Simulation summary

Q: What does r2SCAN+rVV10 give for a single Mo adatom on monolayer h-BN under 1.5% of biaxial tension?
A: The distance to the nearest B atom (at the easiest hop's saddle) is 3.00 Å, the height above the clean surface's outermost atom (at the easiest hop's saddle) is 2.96 Å, the Bader charge (at the easiest hop's saddle) is 0.07 e and the magnitude of its Hirshfeld spin moment (at the easiest hop's saddle) is 5.68 μB.